compound	system	method	remark	transition level above valence band of 4H-SiC (0/-2) [eV]
interstitial carbon near the interface of nitridated SiO2 on 4H-polytype SiC(11-20)	depth 0.1 Å in a-SiO2 from interface 2, q = +2: 1 H, 1 N and 1 Si neighbours, q = -2: 1 O and 2 Si neighbours	TASK	one site in one model; one charge is only metastable; includes a wider rearrangement of the stack; its rebonding leaves an atom further out short of a bond; the defect moves or rebonds away from this site; not converged with the cell's size; the same calculation in HSE06 missed its lab check	3.14